Compound	System	Theory	Remark	Result
gallium zinc oxide (amorphous, 1 Ga per 1 Zn)	Zn atom (bonded to 4 O; 3.07 Å from the defect) at an O vacancy (charge 0; the missing O was bonded to 2 Ga and 1 Zn; nearest metals Ga at 1.4 Å, Zn at 1.8 Å, Ga at 2.0 Å, Zn at 3.1 Å and Zn at 3.2 Å)	r2SCAN meta-GGA	such values missed their lab check; a learned potential made the glass	quadrupole coupling C_Q of ⁶⁷Zn 21.1 MHz; field-gradient asymmetry η 0.68
amorphous In-Ga-Zn oxide (In:Ga:Zn = 3:1:2)	Zn atom (bonded to 4 O; 2.46 Å from the defect) at interstitial H (charge -1; as a hydroxyl; nearest metals Ga at 2.3 Å, Zn at 2.5 Å, In at 2.6 Å, In at 2.8 Å and Zn at 2.8 Å)	HSE06 on r2SCAN geometries	such values missed their lab check; a learned potential made the glass; it may ionize in a larger cell; metals trap two of the electrons, and in HSE06 such forms are almost never as stable as charge +1	quadrupole coupling C_Q of ⁶⁷Zn 14.7 MHz
gallium zinc oxide (amorphous, 1 Ga per 2 Zn)	Zn atom (bonded to 4 O; 3.84 Å from the defect) (the lower in coupling of 2 such) at an O vacancy (charge 0; the missing O was bonded to 4 Zn; nearest metals Zn at 1.5 Å, Zn at 1.6 Å, Zn at 1.9 Å, Zn at 2.2 Å and Zn at 3.1 Å)	r2SCAN meta-GGA	such values missed their lab check; a learned potential made the glass	quadrupole coupling C_Q of ⁶⁷Zn 24.1 MHz; field-gradient asymmetry η 0.77
amorphous In-Zn oxide (In:Zn = 1:5)	Zn atom (neighbours O at 1.97, 1.98 and 2.01 Å; H at 1.64 Å; nearest metal Zn at 2.93 Å; 1.64 Å from the defect) at an O vacancy holding one H (charge -1; as H on metal; the missing O was bonded to 2 In and 2 Zn; nearest metals Zn at 1.8 Å, Zn at 2.0 Å, In at 2.3 Å, In at 2.7 Å and Zn at 3.4 Å)	LAK on r2SCAN geometries	such values missed their lab check; a learned potential made the glass; it may ionize in a larger cell; metals trap two of the electrons, and in HSE06 such forms are almost never as stable as charge +1	quadrupole coupling C_Q of ⁶⁷Zn -9.1 MHz; field-gradient asymmetry η 0.35
amorphous In-Ga-Zn oxide (In:Ga:Zn = 1:3:6)	Zn atom (bonded to 3 O; to 4 O without the defect; 2.71 Å from the defect) at an O vacancy holding one H (charge +1; as H on metal; the missing O was bonded to 4 Zn; nearest metals Zn at 1.8 Å, Zn at 2.1 Å, Zn at 2.7 Å, Zn at 2.8 Å and Ga at 3.5 Å)	r2SCAN meta-GGA	such values missed their lab check; a learned potential made the glass	quadrupole coupling C_Q of ⁶⁷Zn 50.4 MHz; field-gradient asymmetry η 0.72
indium zinc oxide (amorphous, 1 In per 3 Zn)	Zn atom (bonded to 4 O; 3.88 Å from the defect) at interstitial H (charge +1; as a hydroxyl; nearest metals Zn at 2.4 Å, Zn at 2.4 Å, Zn at 2.5 Å, Zn at 2.5 Å and In at 3.0 Å)	LAK on r2SCAN geometries	such values missed their lab check; a learned potential made the glass; includes a lasting rearrangement of the glass	quadrupole coupling C_Q of ⁶⁷Zn -19.6 MHz
indium zinc oxide (amorphous, 1 In per 2 Zn)	Zn atom (bonded to 5 O; to 4 O without the defect; 3.92 Å from the defect) at an O vacancy with one H 3.9 Å away (charge -1; as H on metal; the missing O was bonded to 1 In and 3 Zn; the metals nearest to the vacant site are In at 1.7 Å, Zn at 1.8 Å, In at 2.4 Å, In at 2.5 Å and Zn at 3.2 Å)	HSE06 on r2SCAN geometries	such values missed their lab check; a learned potential made the glass; it may ionize in a larger cell; metals trap two of the electrons, and in HSE06 such forms are almost never as stable as charge +1; includes a lasting rearrangement of the glass	quadrupole coupling C_Q of ⁶⁷Zn 22.6 MHz
gallium zinc oxide (amorphous, 1 Ga per 5 Zn)	Zn atom (bonded to 4 O; 2.73 Å from the defect) at an O vacancy (charge +2; the missing O was bonded to 1 Ga and 2 Zn; nearest metals Ga at 2.4 Å, Zn at 2.7 Å, Zn at 2.7 Å, Zn at 2.7 Å and Zn at 2.8 Å)	HSE06 on r2SCAN geometries	such values missed their lab check; a learned potential made the glass	quadrupole coupling C_Q of ⁶⁷Zn -14.5 MHz